{"formula": "a free-standing (111) film of 6 cation layers cut from polar orthorhombic (Pca21) ZrO2", "case": "polar axis c, with 1 × (OH⁻ added on the positive face and H⁺ added on the negative face), doped with 2 Gd for Zr and 1 O vacancy per 46 Å² cell, dopants in the outermost cation layer at the polarization's negative face", "xc": "PBEsol on r²SCAN+rVV10 geometries", "remark": "the same calculation in r2SCAN+rVV10 missed its lab check; includes a lasting rearrangement of the host; the doped film is only metastable with the dopants in the middle", "segregation energy from the film's middle (negative if favorable) [eV per Gd]": -0.603}